Simulation summary

We ran transition-state theory on RPBE//r2SCAN+rVV10 on the etch step (*Si)(*SiH)SiCl2 + HCl(g) → (*Si)SiCl3 + *SiH2 (HCl breaking the Si-Si chain bond; once the site has reacted with 1 HCl) on Si(110), with one H on each top Si atom (1.25 nm² cell) (remark: r2SCAN+rVV10 missed its lab check on barriers) and found that its log10 of the rate of crossing the barrier in s⁻¹ (from the gas at 1 Torr, per free site, 25 °C) is -28.5, its log10 of the rate of crossing the barrier in s⁻¹ (from the gas at 1 Torr, per free site, 250 °C) is -15.1 and its log10 of the rate of crossing the barrier in s⁻¹ (from the gas at 1 Torr, per free site, 600 °C) is -7.9.